r²SCAN+D3(BJ) predicts that Zr₃RhAl₃Sn₂ (space group P6̄2m) has a formation energy per atom of -0.6 eV per atom. PET-MAD-S 1.6 (machine-learned potential) predicts that PtAg₅ (space group P6̄2m) has a formation energy per atom of 0.0 eV per atom. MACE-MPA-0 (machine-learned potential) predicts that AuInPd (space group R3̄m) has a formation energy per atom of -0.2 eV per atom. DFT-PBEsol predicts that Ga₅AlSb₄As₂ (space group P3m1) has a formation energy per atom of -0.1 eV per atom. vdW-DF-cx predicts that LiTiZnGa (space group Pmmm) has a formation energy per atom of -0.3 eV per atom. PET-OMat-S (machine-learned potential) predicts that Mg₂BeHgS₄ (space group R3m) has a formation energy per atom of -0.9 eV per atom. DFT-r2SCAN predicts that AlGa3Se6 (space group P1) has a formation energy per atom of -0.8 eV per atom. DFT (LDA) gives Sr₂HgGe (space group Fm3̄m) a formation energy per atom of -0.6 eV per atom. DFT-r2SCAN predicts that YScAg₂ (space group P4/mmm) has a formation energy per atom of -0.3 eV per atom. DFT-HSE06 gives NbZn (space group P4/mmm) a formation energy per atom of -0.1 eV per atom. MACE-MPA-0 (machine-learned potential) predicts that La₂NiCu (space group Amm2) has a formation energy per atom of -0.2 eV per atom. DFT-r2SCAN gives RbBaAgVSe₄ (space group I4̄) a formation energy per atom of -1.2 eV per atom. DFT (LDA) gives BaPdAlGa (space group R3m) (remark: doubtful: it includes the strain energy of another functional's geometry) a formation energy per atom of -0.5 eV per atom. DFT-PBEsol gives ScZrZn₂ (space group P4/mmm) a formation energy per atom of -0.3 eV per atom. DFT (LDA) predicts that InAlGaAs₂P (space group Cm) (remark: doubtful: it includes the strain energy of another functional's geometry) has a formation energy per atom of -0.3 eV per atom. WC predicts that Ti2CoGa (space group F-43m) (remark: doubtful: it includes the strain energy of another functional's geometry) has a formation energy per atom of -0.3 eV per atom.